Formula & Case & Theory & Remark & ⟨ECoN⟩ of Y & ⟨d_bond⟩ of Y [angstrom] & avg. Y partial charge (Bader) [e] & Distance between the closest pair of Y and H atoms [angstrom] & Average change in host bond vectors far from the dopant sites [angstrom] \\
\hline
freestanding (100)-oriented HfO₂ thin film 6 cation layers thick, cut from the ferroelectric orthorhombic Pca2_1 phase & polar axis c, 1×2 cell, bare, 1 Y for Hf and 1 interstitial H per 51 Å² cell, dopants in the outermost cation layer & r2SCAN+rVV10 & not checked against measurements; the doped film is only metastable & 4.1 & 2.177 & 2.24 & 3.02 & 0.01 \\